| Formula | Case | Functional | Remark | Activation barrier from the separately adsorbed reactants [eV] |
|---|---|---|---|---|
| the reaction Ir(acac)3* + H* → Ir(acac)2* + Hacac* on Ir(100) | Hacac: acetylacetone (enol), acac: acetylacetonate | RPBE//rev-vdW-DF2 | only an estimate, as no saddle converged | 2.18 |
| reaction CH₂C(O)CHC(O)O* + O* → CHC(O)CHC(O)O* + OH* on the Rh(100) surface | - | rev-vdW-DF2 | this method missed its lab check | 1.34 |